Simulation summary

Calculations on a neutral barium monovacancy in BaLa$_2$FeS$_5$ [I4/mcm, tetragonal] (36-atom cell) with DFT-HSE06 yield a computed maximum gap around the Fermi energy of 0.296 eV, a net μ$_{spin}$ per cell of 18 μ_B and a largest atomic spin magnetic moment of 3.674 μ_B.
Calculations on CdZn$_3$STe$_3$ [Pmm2, orthorhombic] with DD-RSH-CAM yield a computed maximum gap around the Fermi energy of 1.729 eV and a computed energy gap between occupied and unoccupied states of 1.729 eV.
Calculations on LiNbO3-type ZnGeO$_3$ [R3c, rhombohedral] with revPBE0 yield a computed maximum gap around the Fermi energy of 4.342 eV and a computed energy gap between occupied and unoccupied states of 4.342 eV.
Calculations on lead at the germanium position in Ba$_2$GeSe$_4$ [P2$_1$/m, monoclinic] (1 in 4) with ωB97X yield a computed maximum gap around the Fermi energy of 6.601 eV and a computed energy gap between occupied and unoccupied states of 6.601 eV.